[r²SCAN+rVV10] α-cristobalite SiO2(101) precovered with 4.9 F/nm², with 2.5 O/nm² each then replaced by 2 F, surface area of 1.63 nm² per cell: shift of the vacuum level from the unmodified surface (against the potential deep in the slab) = 0.08 eV
[r²SCAN+rVV10 with PBEsol's Born charges and ε∞] Ba-substituted perovskite SrTiO3 (1 Ba on Sr sites per 4 formula units), (001) film at +1% biaxial strain, space group Pmm2, pseudocubic axes a ≤ b, single domain at 0 K and fixed strain (remark: this method missed its lab check; for one orientation of the dopants; the cell is polar, so this may be a frozen ferroelectric's response; omits the quantum motion that keeps real SrTiO3 non-polar): lowest principal static permittivity = 52.1, middle principal static permittivity = 101, highest principal static permittivity = 220
[LDA] Sn-substituted perovskite BaTiO3 (4 Sn on Ti sites per 8 formula units), stress-free SQS, single configuration, sp. gr. Cc, pseudocubic c ≥ b ≥ a (remark: not checked against measurements; the cell is polar, so this may be a frozen ferroelectric's response; includes local shifts around the defects): ionic polarization from formal charges = 7.9 μC/cm²
[B2GP-PLYP-D3(BJ)//ωB97X-D3(BJ)] gas-phase electron-impact dissociative ionization e + SiH3 → SiH2⁺ + H + 2e (remark: not checked against measurements): thermochemical threshold energy at 0 K = 11.85 eV
[r²SCAN with a full core hole] amorphous In-Ga-Zn oxide (In:Ga:Zn = 3:1:1), O atom (neighbours Ga at 1.91 Å (which has 4 O), In at 2.16 Å (5 O), In at 2.18 Å (6 O), In at 2.33 Å (6 O); 2.5 Å from the defect) at an O vacancy (charge 0; the missing O was bonded to 3 In and 1 Ga; nearest metals In at 2.1 Å, In at 2.1 Å, Ga at 2.2 Å, In at 2.4 Å and In at 2.6 Å), 1 eV broadening, energy scale calibrated to ZnO's measured peak (remark: such values missed their lab check; a learned potential made the glass; it may ionize in a larger cell): onset of the O K-edge absorption (where the cross-section reaches 0.25 Mb) = 531.80 eV, centroid of the O K-edge absorption (over 528 to 548 eV) = 538.44 eV, peak energy of the O K-edge absorption (1st of 4 peaks) = 534.2 eV, peak energy of the O K-edge absorption (2nd of 4 peaks) = 538.6 eV, peak energy of the O K-edge absorption (3rd of 4 peaks) = 540.5 eV, peak energy of the O K-edge absorption (4th of 4 peaks) = 546.3 eV
[r²SCAN+rVV10] Si(100)-(2×1) slab fully H-capped at the dimers, one H per dimer atom, etch step (*Si)2SiCl2 + HCl(g) → (*Si)SiCl3 + *SiH (HCl breaking the Si-Si back bond; once the site has reacted with 1 HCl), surface area of 1.18 nm² per cell (remark: this method missed its lab check on barriers; a higher saddle may lie on the way; a lower path may exist; other bonds change too): activation barrier (from the adsorbed state) = 1.84 eV, transition-state energy (relative to the separated reactants) = 1.68 eV, reverse barrier (from an intermediate) = 1.40 eV
[r²SCAN+rVV10] unsupported 8-cation-layer (101) slab cleaved from ferroelectric o-ZrO2 (Pca21), bulk P along [001], 3 surface oxygen per face per 37 Å² cell replaced, each by 2 fluorine atoms (remark: not checked against measurements; it may have no barrier to the lower form; only metastable): effective coordination number in cation layer 7 (counted from the polarization's positive face) = 6.5, effective coordination number in cation layer 8 (counted from the polarization's positive face) = 5.8
[detailed balance with unit sticking on rev-vdW-DF2] Al(CH3CH(CH3)O)(CH3)2 adsorbed on Al-terminated γ-TiAl(110) (remark: this method missed its lab check on binding energies): log10 of the desorption rate constant in s⁻¹ (200 °C) = 0.0, log10 of the desorption rate constant in s⁻¹ (300 °C) = 3.4, log10 of the desorption rate constant in s⁻¹ (400 °C) = 5.7